DFT results

Zn3MgSeTe3(010) slab [Cm, no. 8], 8.5 Å thick film by HISS (remark: doubtful: it includes the strain energy of another functional's geometry) → γ_surf 0.3 J/m²
ScVB4 [P6/mmm] by PET-OMAD-S (machine-learned potential) → stiffness matrix element C44 216.4 GPa, ν (Hill average) 0.125, polycrystalline longitudinal elastic wave velocity vl 10.62 km/s, polycrystalline shear wave velocity 6.953 km/s, elastic-constant Debye temperature TD 1106 K
Ti2NiAu [P4mm], (110) surface, 11.1 Å film by HISS → WF 4.4 eV
VCr5 [Cmmm], (100) surface, 12.0 Å film by DFT (r2SCAN) → D(E) averaged from about 0.2 eV below to about 0.2 eV above EF 0.724 states/eV per atom
Cu4NiPt4(001) slab [I4/mmm, no. 139], 3.7 Å thick film by DFT (r2SCAN) (remark: doubtful) → γ_surf 2.0 J/m²
Ir8In [I4/mmm], (110) surface, 11.6 Å film by DFT (PBEsol) → WF 5.5 eV
Ag8P(100) slab [I4/mmm, no. 139], 8.6 Å thick film by hybrid DFT (HSE06) (remark: doubtful: it includes the strain energy of another functional's geometry) → γ_surf 0.8 J/m²
CoGa2 [P4/mmm] by BEEF-vdW → mean atomic volume 15 Å³ per atom
ThNAt [P4/nmm], sheet, 1 layer by rVV10 → energy of cleavage 0.4 J/m²
InPdBa(10-10) slab [P-62m, no. 189], 13.4 Å thick film by hybrid DFT (HSE06) → WF 2.0 eV
CuLaCa2 [P4mm, no. 99] by DFT-LDA → D(E) averaged from about 0.2 eV below to about 0.2 eV above EF 1.283 states/eV per atom, mean Fermi velocity ⟨vF⟩ 2.161 10⁵ m/s
CoIr4(0001) slab [R-3m, no. 166], 10.8 Å thick film by DFT (PBEsol) → WF 5.6 eV